DFT results

Crystal & System & Theory & Result \\
\hline
gas-phase ligand exchange SiH3N(CH3)2 + Al(CH3)3 → SiH3CH3 + Al(N(CH3)2)(CH3)2 & - & ωB97X-D3(BJ) & entropy change from separated reactants to the transition state on the singlet potential energy surface at 298 K and 1 bar -214.3 J/(mol K); ZPE contribution to ΔH‡ relative to the separated reactants on the singlet surface 13.9 kJ mol⁻¹ \\
the gas-phase protolysis Co(tmeda)Cl2 + HI → Co(tmeda)ClI + HCl & tmeda: tetramethylethylenediamine & ωB97X-D3(BJ) & activation entropy at 298 K and 1 bar (from separated reactants, quartet path) -156.8 J/(mol K); zero-point contribution to the activation enthalpy (from separated reactants, quartet path) -1.3 kJ/mol \\
gas-phase oxidative addition Rh(acac)(cod) + NH3 → RhH(acac)(NH2)(cod) & acac: acetylacetonate, cod: 1,5-cyclooctadiene & ωB97X-D3(BJ) & entropy change from separated reactants to the transition state on the singlet potential energy surface at 298 K and 1 bar -144.3 J/(mol K); ZPE contribution to ΔH‡ relative to the separated reactants on the singlet surface -2.2 kJ mol⁻¹ \\
gas-phase reaction Si(CH3)3(OCH3) + Si(NH2)4 → Si(CH3)3(NHSi(NH2)3) + CH3OH & second reactant: a molecular model of an amino group; surface modeled: silicon nitride & ωB97X-D3(BJ) & entropy change from separated reactants to the transition state on the singlet potential energy surface at 298 K and 1 bar -187.1 J/(mol K); ZPE contribution to ΔH‡ relative to the separated reactants on the singlet surface 1.2 kJ mol⁻¹ \\
the gas-phase reaction H2O + Si(OH)3(Si(OH)3) → SiH(OH)3 + Si(OH)4 & second reactant: a molecular model of an oxygen vacancy, which is an Si-Si bond; surface modeled: silica & ωB97X-D3(BJ) & entropy change from separated reactants to the transition state on the singlet potential energy surface at 298 K and 1 bar -167.4 J/(mol K); ZPE contribution to ΔH‡ relative to the separated reactants on the singlet surface 10.7 kJ mol⁻¹ \\
the gas-phase reaction Al(CH3)3 + Si(OCH3)(OSiH3)3 → Al(OSi(OSiH3)3)(CH3)2 + C2H6 & second reactant: a molecular model of a methoxy group; surface modeled: silica & ωB97X-D3(BJ) & entropy change from separated reactants to the transition state on the singlet potential energy surface at 298 K and 1 bar -206.0 J/(mol K); ZPE contribution to ΔH‡ relative to the separated reactants on the singlet surface 1.5 kJ mol⁻¹ \\
protonolysis reaction TaCl₅(g) + HI(g) → TaCl₄I(g) + HCl(g) & - & ωB97X-D3(BJ) & entropy change from separated reactants to the transition state on the singlet potential energy surface at 298 K and 1 bar -142.6 J/(mol K); ZPE contribution to ΔH‡ relative to the separated reactants on the singlet surface -2.6 kJ mol⁻¹ \\
gas-phase reaction Si(OCH3)3(CH2CH2CH3) + HOSiH2OSiH2OH → Si(OCH3)2(CH2CH2CH3)(OSiH2OSiH2OH) + CH3OH & second reactant: a molecular model of a pair of neighbouring silanols; surface modeled: silica & ωB97X-D3(BJ) & entropy change from separated reactants to the transition state on the singlet potential energy surface at 298 K and 1 bar -226.7 J/(mol K); ZPE contribution to ΔH‡ relative to the separated reactants on the singlet surface 1.4 kJ mol⁻¹ \\